Computed values

We ran PBEsol on the band of the umbrella of CH3 bonded to C (one mode per cell) at the reacting site before the step O-Hf(NEtMe)(OH)2* + H2O → O-Hf(OH)3* + HNEtMe (earlier: Hf(NEtMe)4 binds at O-H and loses NEtMe as HNEtMe, then H2O replaces the grafted group's NEtMe with OH, releasing HNEtMe (twice)) on OH-terminated α-cristobalite SiO2(101) with 4.9 single Si-OH groups per nm² (1.6 nm² supercell) (remark: not checked against measurements) and found that its infrared band strength per cell for out-of-plane polarisation is 4.0 km/mol.